[GGA-PBE] Co1 Fe1 in Pm-3m, cell parameters taken from FePd: average nearest-neighbour interatomic distance = 2.640 Å, Co-site bond length averaged over the 8 nearest neighbours = 2.640 Å
[GGA-PBE] Ga2 Se1 Te2, free-standing 2D crystal, cell parameters taken from Sb2SeTe2: average nearest-neighbour interatomic distance = 2.804 Å, vertical distance between the top and bottom atoms = 6.223 Å, Ga-site bond length averaged over the 6 nearest neighbours = 2.912 Å
[GGA-PBE] Lu1 Os2 Si2 in I4/mmm, cell parameters taken from LaOs2Si2: average nearest-neighbour interatomic distance = 2.602 Å, Lu-site bond length averaged over the 18 nearest neighbours = 3.326 Å
[GGA-PBEsol] NaGaSe2, sheet: average nearest-neighbour interatomic distance = 2.661 Å, vertical distance between the top and bottom atoms = 6.286 Å, lattice constant a = 3.628 Å, Na-site bond length averaged over the 4 nearest neighbours = 2.913 Å
[GGA-PBEsol] HfWO5 in Pmn21, +1% biaxial strain in the (010) plane, other dimensions held: average nearest-neighbour interatomic distance = 1.900 Å, shortest Hf–neighbor distance in the first coordination shell = 1.969 Å, maximum distance from Hf to its first-shell neighbors = 2.155 Å
[GGA-PBEsol] Al1 Nb1 O4 in P-4m2, cell parameters taken from TiNbO4: average nearest-neighbour interatomic distance = 1.925 Å, Al-site bond length averaged over the 4 nearest neighbours = 1.928 Å
[GGA-PBEsol] Ge3 Si2 Sn1 in Imm2, +2.4% biaxial strain parallel to (001), zero out-of-plane strain: average nearest-neighbour interatomic distance = 2.466 Å, shortest Sn–neighbor distance in the first coordination shell = 2.627 Å, maximum distance from Sn to its first-shell neighbors = 2.682 Å
[PBE+D3(BJ)] Al1 Cl3 in C2/m, -2.25% biaxial strain parallel to (001), zero out-of-plane strain: average nearest-neighbour interatomic distance = 2.313 Å, shortest Cl–neighbor distance in the first coordination shell = 2.313 Å, maximum distance from Cl to its first-shell neighbors = 2.315 Å